First-principles data

Crystal & Symmetry & Method & Stiffness coefficient c11 [GPa] & Stiffness coefficient c12 [GPa] & Stiffness coefficient c13 [GPa] & Stiffness coefficient c33 [GPa] & Stiffness coefficient c44 [GPa] & Stiffness coefficient c14 [GPa] \\
\hline
Zr2S & P-3m1 & r2SCAN meta-GGA & 194 & 80.0 & 99.5 & 201 & 74.7 & -36.6 \\